Q: What does mBEEF give for Ge<sub>2</sub>SnSe<sub>2</sub>Te<sub>2</sub> (space group C2/m, #12) (remark: doubtful: it includes the strain energy of another functional's geometry)?
A: The formation energy per atom is 0.0 eV per atom.

Task: estimate the rev-vdW-DF2 result for intermetallic Hf<sub>4</sub>Mo (space group C2/m, #12).
Answer: electronic density of states near the Fermi level (within about 0.2 eV) 1.038 states/eV per atom

Task: estimate the DFT-PBEsol result for MgPtPd2 (space group P4/mmm) (remark: without LO-TO splitting).
Answer: highest-frequency Γ mode without LO–TO splitting 273 cm⁻¹

Q: What does DFT-r2SCAN give for intermetallic VMnFe<sub>4</sub> (space group F-43m, #216) (same cell size and shape as VMoFe<sub>4</sub>) (remark: doubtful)?
A: The total magnetic moment per atom is 1.9 μ_B/atom.